## AgCd2GaSe4 [Cm]
TM results
remark: doubtful: it includes the strain energy of another functional's geometry
E_f: -0.39 eV atom⁻¹

## Pb3Sn2Se4Te (11-20) [R3m], t_film = 6.5 Å
r2SCAN results
ionization energy: 4.57 eV

## TaVMo [Imma]
OFR2 results
remark: doubtful: it includes the strain energy of another functional's geometry
E_f: -0.13 eV atom⁻¹

## In5Al2Sb7 [Cm], point defect B_Al (site 1 of 2), 1 out of 6
LDA results
remark: doubtful: it includes the strain energy of another functional's geometry
substitutional energy: 2.44 eV

## Ba6Ni5O15 [R32], point defect v_Ni^{0} (site 2 of 3), 26-atom supercell, referenced to the pure elements
r2SCAN results
formation energy E_f: 4.20 eV

## MoGeSi [P4/nmm], (101) surface, 12.4 Å film
HSE06 results
computed bandgap energy: 0.00 eV

## Pt2AgSe4 [I41/amd], Sb substituting for Pt, 1 in 8
PBEsol results
electronic density of states near the Fermi level (within about 0.4 eV): 0.466 states/eV per atom

## Ta2S3 (110) [P21/m], t_film = 11.4 Å
GAM results
remark: doubtful: the gap is so narrow that the bands may be crossed or inverted
computed direct gap Eg,dir: 0.063 eV

## TiIrAl3 [Pm-3m], point defect Ir_Ti^{0}, 30-atom supercell, referenced to the pure elements
MACE-MPA-0 (machine-learned potential) results
formation energy E_f: -0.26 eV

## Pt4CuAl3 [C2/m], point defect Ga_Al (next to 4 Al and 8 Pt), 1 out of 12
PBEsol results
electronic density of states near the Fermi level (within about 0.4 eV): 0.231 states/eV per atom

## SnSSe, nanosheet
HSE06 results
electron affinity: 5.10 eV

## ZnO (zinc(II) oxide) [Pbca]
optB88-vdW results
remark: doubtful: it includes the strain energy of another functional's geometry
E_f: -1.64 eV atom⁻¹
measured: ZnO (wurtzite, P63mc): formation enthalpy = -1.803 eV/atom